DFT results

[r2SCAN+SOC] ScZrIrAg [F-43m], neutral Ir vacancy, 32-atom cell, from the pure elements: formation enthalpy = 3.19 eV
[PBEsol] Ti3MoSi4 [Cmc21], neutral B interstitial, 32-atom cell, from the pure elements: formation enthalpy = 1.02 eV
[PBEsol] PtAg15 [P-6m2], neutral Ag vacancy (site 4 of 5), 32-atom cell, Pt-rich: formation enthalpy = 0.90 eV
[r2SCAN+SOC] Zr2Ti3NbN6 [Pm, #6], neutral Zr antisite on the Ti site (site 1 of 3), 24-atom supercell, referenced to the pure elements (remark: doubtful: it includes the strain energy of another functional's geometry): formation enthalpy = 0.11 eV
[r2SCAN] Ba6PdN [C2/m, #12], neutral H interstitial defect, 32-atom supercell, referenced to the pure elements: formation enthalpy = -0.80 eV
[WC] Au4In4Sn3Sb [P1, #1], neutral Au monovacancy (next to 5 In and 3 Sn), 36-atom supercell, referenced to the pure elements (remark: doubtful: it includes the strain energy of another functional's geometry): formation enthalpy = 0.77 eV
[r2SCAN+rVV10] ScWCr4 [F-43m, #216], neutral Cr monovacancy, 24-atom supercell, referenced to the pure elements: formation enthalpy = 3.16 eV
[PBEsol] BaPt2Ga2 [P4/nmm, #129], neutral Ga monovacancy (5-fold site), 30-atom supercell, referenced to the pure elements: formation enthalpy = 1.80 eV
[r2SCAN] La8SiGe5 [I-4], neutral N interstitial, 28-atom cell, from the pure elements: formation enthalpy = -1.17 eV
[PBEsol] Pd5In6 [C2/m, #12], neutral In monovacancy (12-fold site), palladium-rich, 33 atoms/cell: formation enthalpy = 0.49 eV
[AM05] ZrTiGeSi3 [C222_1, #20], neutral Zr antisite on the Ge site, 36-atom supercell, referenced to the pure elements (remark: doubtful: it includes the strain energy of another functional's geometry): formation enthalpy = 0.96 eV
[HSE06] Au5Ag [Amm2, #38], neutral Ag monovacancy, silver-rich, 36 atoms/cell (remark: doubtful: it includes the strain energy of another functional's geometry): formation enthalpy = 0.81 eV